Simulation summary

According to DFT-r2SCAN, Fe2GeN3 (space group Cc) has a V/N of 11.2 Å^3/atom.
At the PBEsol against the same mixture level, Pt2C2O2Cl3 (space group Cm) (compare: mixture) shows a ΔE vs. competing-phase mixture (PBEsol) of 107 meV per atom.
According to DFT-r2SCAN, trigonal Ba$_{2}$C$_{2}$O (space group #164) has a net magnetic moment μ of 0.00 μB per atom.
According to DFT-r2SCAN, rhombohedral chromium vanadium oxide (CrVO$_{3}$) (space group #148) has a V/N of 9.8 Å^3/atom.
At the r2SCAN+U level, monoclinic lithium cobalt fluoride (Li$_{2}$CoF$_{5}$) (space group #15) shows a V/N of 10.2 Å^3/atom.
According to DFT-PBE, orthorhombic cesium cobalt sulfide (Cs$_{2}$CoS$_{2}$) (space group #72) has a V/N of 32.2 Å^3/atom.
According to DFT-r2SCAN, tetragonal barium manganese antimonide (BaMn$_{2}$Sb$_{2}$) (space group #139) has a mass per unit volume of 5.79 g cm⁻³, an energy above the convex hull of competing phases of -98 meV per atom and an atomisation energy per atom of 3.47 eV/atom.
At the DFT-r2SCAN level, trigonal lithium calcium chromium oxide (Li$_{2}$CaCr$_{2}$O$_{8}$) (space group #147) shows a mass per unit volume of 2.61 g cm⁻³, an energy above the convex hull of competing phases of 22 meV per atom and an atomisation energy per atom of 4.99 eV/atom.
At the DFT-r2SCAN level, orthorhombic HgN$_{2}$Si (space group #33) shows a V/N of 12.2 Å^3/atom.
According to DFT-HSE06, tetragonal ordered MgTe$_{0.25}$Se$_{0.5}$S$_{0.25}$ (space group #121) has a calculated min. direct gap of 3.41 eV.
At the DFT-r2SCAN level, tetragonal potassium promethium fluoride (KPmF$_{4}$) (space group #123) shows a V/N of 16.1 Å^3/atom.
According to DFT-r2SCAN, rhombohedral scandium titanium oxide (ScTiO$_{3}$) (space group #161) has a V/N of 11.0 Å^3/atom.